Calculated properties

We ran ωB97X-D3(BJ) on the transition state of the gas-phase reaction Ti(N(CH3)2)4 + Si(NH2)4 → Ti(N(CH3)2)3(NH2) + Si(NH2)3(N(CH3)2) (singlet path, step 2 of 2; second reactant: a molecular model of an amino group; surface modeled: silicon nitride) and found that its r_Si–N (bond formed during the reaction) is 1.80 angstrom and its bond order (Mayer) of the Si–N bond formed on going from reactants to products is 0.84.

When a neutral Si atom on Ga's site in clean GaAs(001)-c(4×4)β, strained by +3.0% in its plane (A = 1.35 nm² per surface cell) is calculated with rev-vdW-DF2//r²SCAN+rVV10 (remark: r2SCAN+rVV10 missed its lab check), the segregation energy from the ninth to the third atomic layer (negative if favorable) is -0.53 eV, the E_seg (atomic layer 9 → 5, negative = favorable) is -0.11 eV and the segregation energy from the ninth to the seventh atomic layer (negative if favorable) is 0.00 eV.

When a single Bi adatom at an A step (with a square microfacet) of Au(111) is calculated with transition-state theory on RPBE with r²SCAN+rVV10's prefactor (remark: the same calculation in r2SCAN+rVV10 missed its lab check on barriers), the terrace hopping rate per path at 25 °C is 1.6e+10 s⁻¹ and the terrace hopping rate per path at 100 °C is 4.1e+10 s⁻¹.

When an O atom (bonded to 2 Ga and 1 Zn; 2.90 Å from the defect) at an O vacancy (charge +2; the missing O was bonded to 3 Ga; nearest metals Ga at 1.9 Å, Ga at 2.6 Å, Ga at 2.8 Å, Ga at 3.0 Å and Ga at 3.0 Å) in Ga-Zn-O in the amorphous phase (Ga:Zn at. ratio 5:1) is calculated with r2SCAN meta-GGA (remark: not checked against measurements; a learned potential made the glass; includes a lasting rearrangement of the glass; without the cell's charged background, about 0.2 eV higher per unit of positive charge; with the core hole its sign may differ), the initial-state O 1s binding energy relative to the average for oxygen in the defect-free film is 0.02 eV and the O 1s BE shift (initial state only, same atom, defective minus pristine) is 0.31 eV.

We ran r2SCAN meta-GGA on interstitial O atom at a perfect basal ⟨a⟩ screw dislocation in hexagonal aluminum nitride (AlN) (P6_3mc) (Burgers vector 1/3⟨11-20⟩, line along ⟨11-20⟩, core structure: shuffle set, in the middle of a six-membered ring, one defect per 12.4 Å of line) (remark: this method missed its lab check in Si; the core shifts or is rebuilt, so it depends on the defects' spacing) and found that its defect–dislocation binding energy at EF = EV + 0.28 eV, positive for attraction is 3.11 eV and its defect–dislocation binding energy at EF = EV + 4.6 eV, positive for attraction is 1.50 eV.

We ran r²SCAN on HSE06 geometries on interstitial Rh in beta-Si3N4 (P63/m) (charge +2, spin 1/2, about Ci symmetry, nucleus: Si with 4 N at 1.72 to 1.76 Å, 3.5 Å from the atom with the most spin, mean of 2 alike) (remark: the isotropic part lacks core polarization) and found that its A_iso(²⁹Si) is 3.89 MHz and its anisotropic ²⁹Si hyperfine constant b (A∥ = a + 2b) is -0.36 MHz.

When S on O's site next to a vacancy of O in monoclinic HfO2 (P21/c) (on the O site with 3 Hf neighbours at a mean 2.08 Å and the O site with 3 Hf neighbours at a mean 2.08 Å, net spin 1 μB at charge +1 and 0 μB at charge 0, in a metastable form at charge 0) is calculated with HISS (remark: such values missed their lab check), the reorganization energy in charge state +1, from the optimized geometry of charge state 0 is 1.01 eV, the Huang–Rhys factor in charge state +1, starting from the geometry of charge state 0 is 35, the ħω_eff, charge state q = +1, along the +1/0 configuration coordinate is 23 meV, the reorganization energy in charge state 0, from the optimized geometry of charge state +1 is 0.93 eV, the Huang–Rhys factor in charge state 0, starting from the geometry of charge state +1 is 33 and the ħω_eff, charge state q = 0, along the +1/0 configuration coordinate is 22 meV.

When the silicon-hydrogen pair (Si(Ga)–H(i)) in zinc blende gallium arsenide (charge +1, spin 1/2, about C3v symmetry, nucleus: Si with 1 H at 1.54 Å and 3 As at 2.36 Å, part of the defect, 3.4 Å from the atom with the most spin) is calculated with r²SCAN on HSE06 geometries (remark: this charge is never the stable one; the isotropic part lacks core polarization), the A_iso(²⁹Si) is -254 MHz and the anisotropic ²⁹Si hyperfine constant b (A∥ = a + 2b) is -27.2 MHz.

We ran ωB97M-V//ωB97X-D3(BJ) on the gas-phase dissociative electron attachment e⁻ + LaH(iPr)2 → LaH(iPr)⁻ (rearranged) + iPr (remark: not checked against measurements) and found that its thermochemical threshold at 0 K is 2.02 eV.

We ran r2SCAN meta-GGA on an H atom (neighbours Ga at 1.65 Å (which has 3 O), Zn at 1.71 Å (3 O); nearest O at 2.80 and 2.81 Å) at an O vacancy holding two H (charge 0; as two H on metals; the missing O was bonded to 1 Ga and 3 Zn; nearest metals Ga at 1.8 Å, Zn at 2.0 Å, Zn at 2.7 Å, Zn at 2.8 Å and Zn at 3.1 Å) in amorphous Ga-Zn oxide (Ga:Zn = 1:5) (remark: such values missed their lab check, which had only other elements; a learned potential made the glass) and found that its ²H QCC (C_Q) is 0.064 MHz and its asymmetry parameter of the nuclear quadrupole interaction is 0.51.

We ran r2SCAN meta-GGA on the germanium-selenium pair (Ge(Si)–Se(Si)) in c-silicon (net magnetization 0 μB (q = +2), 1 μB (q = +1)) (remark: such barriers missed their lab check, and real ones can be far lower) and found that its electron capture barrier from Marcus theory (initial charge state +2) is 2.50 eV, its classical hole capture barrier at charge +1 from the configuration coordinate diagram is 0.43 eV and its Marcus barrier for hole capture in charge state +1 is 0.43 eV.

We ran HISS on interstitial H near the interface of Hf0.5Zr0.5O2/SiO2 on Si(001) (0.7 Å into the amorphous SiO2 from interface 1, the upper (001) face of Si against SiO2, bonded to 2 Si at charge +1, bonded to 1 Si at charge -1, Fermi level at the VBM of Si, against H2 molecules) (remark: one site in one model; its rebonding leaves an atom further out short of a bond; not checked against measurements) and found that its defect formation energy E_f for q = 0 is 1.25 eV.

When an iron-for-iridium substitution (Fe(Ir)) in tetragonal iridium oxide (IrO2) (P4_2/mnm) is calculated with r2SCAN meta-GGA (remark: not checked against measurements), the dissolution energy of Fe with elemental bulk Fe and Ir as reference states is -1.57 eV.

When SiH2I2 adsorbed on bare wurtzite ZnO(10-10) (coverage 0.75 per nm², reacted: split into SiH2I (on O and Zn) and I (on Zn), 1 I-Si bond opened) is calculated with HSE06-D3//r²SCAN+rVV10 (remark: not checked against measurements; other products may be lower), the adsorption energy with surface reaction, referenced to the gas-phase molecule (exothermic negative) is -3.57 eV.

When the polar Pca2₁ phase of HfO2 with 6.25 cat.% Y and 6.25 cat.% Ta (ε = 0% (biaxial), (001) film, Hf28Y2Ta2O64 SQS supercell, uniform P reversal, oxygen moving across the cation planes via a Pbcm structure) is calculated with r2SCAN meta-GGA (remark: the same calculation in r2SCAN+rVV10 missed its lab check; real films switch at far lower fields), the forward intrinsic coercive field (maximum-slope estimate from the switching path) is 18.7 MV/cm and the theoretical intrinsic coercivity from the steepest slope of the polarization-reversal path, backward is 18.6 MV/cm.

We ran CCSD(T)//ωB97X-D3(BJ) on the homogeneous gas reaction in which YCl3 and Al(C2H5)3 swap ligands to yield Y(C2H5)Cl2 and Al(C2H5)2Cl (remark: not checked against measurements) and found that its ΔH_rxn at 298 K is 46.8 kJ mol⁻¹.